First-principles data

* NdPmAl2O6 (Imm2): DFT (r2SCAN) heat of formation -3.58 eV per atom
* Pt₂ZrScCa (I-4m2): DFT (r2SCAN) heat of formation -0.99 eV per atom
* Mg4NiPd3 (R-3m): DFT (r2SCAN) heat of formation -0.55 eV per atom
* Zn₂IrSr₂ (C2/m): DFT (r2SCAN) heat of formation -0.30 eV per atom
* Ga₂Rh₅Sb (Pbam): DFT (r2SCAN) heat of formation -0.48 eV per atom
* KUI6 (C2/m): r2SCAN+rVV10 heat of formation -1.10 eV per atom
* SnV₄Nb (F-43m): DFT (r2SCAN) heat of formation -0.02 eV per atom
* Tl4AsI7 (C2/m): r2SCAN+rVV10 heat of formation -0.48 eV per atom
* Li₆NBr₃ (Ibca): DFT (r2SCAN) heat of formation -1.24 eV per atom
* MnNaP₂O₇ (P2₁): r2SCAN+U heat of formation -2.43 eV per atom
* Bi₃Ba₄F₁₇ (P1): DFT (r2SCAN) heat of formation -3.45 eV per atom
* Sr4InP (P4/mmm): DFT (r2SCAN) heat of formation -0.68 eV per atom
* InBi₃Ag₃S₈ (R-3m): DFT (r2SCAN) heat of formation -0.36 eV per atom
* Mg₂AgCs₂F₇ (I4/mmm): DFT (r2SCAN) heat of formation -3.08 eV per atom
* Mn₆WV₅ (Cmmm): DFT (r2SCAN) heat of formation -0.13 eV per atom
* TaIrGa (P-62m): DFT (r2SCAN) heat of formation -0.61 eV per atom
* CeCoGe3 (I4mm): DFT (r2SCAN) heat of formation -0.54 eV per atom
* CeRbCl₄ (Pnma): r2SCAN+U heat of formation -2.58 eV per atom
* Ag₂SrSiSeS₃ (P1): DFT (r2SCAN) heat of formation -0.98 eV per atom
* C₁₀H₁₄Cl₂F₅N₃Ti (C2/c): r2SCAN+rVV10 heat of formation -0.57 eV per atom
* TaWIr6 (P-6m2): DFT (r2SCAN) heat of formation -0.56 eV per atom
* CoMo₁₂Si₃ (Pmmm): DFT (r2SCAN) heat of formation -0.22 eV per atom
* Nb₃TaMg₄N₈ (R-3m): DFT (r2SCAN) heat of formation -1.24 eV per atom
* PtRhMoNb (Pmmm): DFT (r2SCAN) heat of formation -0.47 eV per atom
* BiRh (Pnma): DFT (r2SCAN) heat of formation -0.17 eV per atom
* BaNiCuP2 (I-4m2): DFT (r2SCAN) heat of formation -0.74 eV per atom
* Ga₂Ag₂La (I4/mmm): DFT (r2SCAN) heat of formation -0.46 eV per atom
* Ru₄NiY₅ (P4/mmm): DFT (r2SCAN) heat of formation -0.32 eV per atom
* Ga₂In₉Sr₃ (Immm): DFT (r2SCAN) heat of formation -0.40 eV per atom
* Sr2CaPt4Zn3 (P-4m2): DFT (r2SCAN) heat of formation -0.76 eV per atom
* Sr2Au2Ga3 (C2/m): DFT (r2SCAN) heat of formation -0.59 eV per atom
* TlNiPdF5 (Imma): r2SCAN+U heat of formation -1.91 eV per atom